crystal	case	functional	remark	isotropic ⁶⁹Ga hyperfine coupling [MHz]	principal ⁶⁹Ga hyperfine value (smallest in size) [MHz]	principal ⁶⁹Ga hyperfine value (middle in size) [MHz]	principal ⁶⁹Ga hyperfine value (largest in size) [MHz]
Ga2O3 in the amorphous phase	Ga atom (neighbours O at 1.81, 1.87 and 1.89 Å; H at 1.61 Å; nearest metal Ga at 3.16 Å; 1.61 Å from the defect) at an O vacancy holding one H (charge 0; as H on metal; the missing O was bonded to 3 Ga; nearest metals Ga at 1.8 Å, Ga at 1.9 Å, Ga at 2.1 Å, Ga at 3.1 Å and Ga at 3.3 Å)	HSE06 on r²SCAN geometries	not checked against measurements; a learned potential made the glass; this method's Ga and In couplings were 30 to 70% too small in two measured radicals; the isotropic part lacks core polarization; this form is never the stable one in HSE06	801	767	768	868